HSE06 run on MoCs2F6 [P-3m1, No. 164] finished: largest local spin magnetic moment μ_spin = 1.717 μ_B
r2SCAN run on BiAuBaS3 [P21/m, No. 11] finished: ρ = 6.946 g/cm³, average nearest-neighbor distance = 2.677 Å, unit-cell parameter a = 8.407 Å, unit cell dimension b = 3.959 Å, unit cell dimension c = 9.783 Å, lattice angle β of the conventional cell = 110.1 degrees
PBEsol run on Au3GaSbBi [P21/m, No. 11] finished: average DOS within approximately ±0.4 eV of the Fermi level = 0.373 states/eV per atom
PET-OMAD-S (machine-learned potential) run on Pb3In2Mg3 [Immm, No. 71] finished: bulk elastic modulus = 41 GPa
Stillinger-Weber (force field) run on ZnCd5Se3Te3 [P3m1, No. 156] finished: bulk elastic modulus = 49 GPa
AM05 run on ordered Sr0.5Ba0.5O2 [C2/m, No. 12] finished: Debye temperature from elastic constants = 354.4 K
LDA run on C26H8F4N4S2 [P21/c, No. 14], at 0.5 GPa (remark: doubtful: the gap is so narrow that the bands may be inverted) finished: average electron effective mass = 2.11 m0
LDA run on MgSbTe2Br [C2/m] (remark: doubtful: it includes the strain energy of another functional's geometry) finished: formation energy = -0.67 eV per atom
r2SCAN run on Sn2RhNiLa [P4/nmm, No. 129] finished: average DOS within approximately ±0.2 eV of the Fermi level = 0.480 states/eV per atom
HSE06 run on Y2AuMg [Fm-3m] (remark: doubtful: it includes the strain energy of another functional's geometry) finished: formation energy = -0.47 eV per atom
r2SCAN run on ordered BaMo0.5W0.5O3 [Fm-3m, No. 225] finished: bulk elastic modulus = 177 GPa
PBEsol run on Zn4Pd4La3 [Immm, No. 71] finished: average DOS within approximately ±0.4 eV of the Fermi level = 0.541 states/eV per atom, isotropic shear modulus μ (Hill approximation) = 20.25 GPa, Hill Young's modulus EH = 56.56 GPa, Poisson's ratio νH in the Hill approximation = 0.397, polycrystalline P-wave velocity = 3.750 km s⁻¹, polycrystalline shear wave velocity = 1.551 km s⁻¹
OFR2 run on FeSi2 [Cmce], at 6 GPa finished: average electron effective mass = 5.60 m0
rev-vdW-DF2 run on MnO4 [P2/m, No. 10], spins alternating (001) planes finished: unit-cell parameter a = 4.440 Å, unit cell dimension b = 2.665 Å, unit cell dimension c = 4.577 Å, ρ = 3.797 g/cm³, average nearest-neighbor distance = 1.604 Å
HSE06 run on Cu2GeTe3 (copper germanium telluride) [Imm2, No. 44], +1% uniaxial strain along [001], other dimensions held finished: average DOS within approximately ±0.2 eV of the Fermi level = 0.070 states/eV per atom
BEEF-vdW run on Mg2AlNbO6 [Fm-3m] finished: lowest optical phonon frequency at Γ (imaginary shown as negative) = -312.1 cm⁻¹